DFT results

Sc2Ge2S5 (space group P-3m1), As substituting for S (next to 3 Ge and 3 Sc), 1 in 20; MACE-MPA-0 (machine-learned potential) (remark: doubtful: it includes the strain energy of another functional's geometry); substitution energy 1.1 eV
cubic C4HfZr3 (space group Pm-3m), vanadium substituting for Zr, substituted fraction x = 1/12; SevenNet-l3i5 (machine-learned potential); substitution energy 1.8 eV
SnGe15 (space group P3m1), Al substituting for Ge (site 5 of 15), 1 in 45; DFT (PBE) (remark: doubtful: it includes the strain energy of another functional's geometry); substitution energy 0.2 eV
trigonal CHfMoN (space group P3m1), Zr substituting for Hf (Zr(Hf)), substituted fraction x = 1/9; PET-OMat-S (machine-learned potential); substitution energy 0.1 eV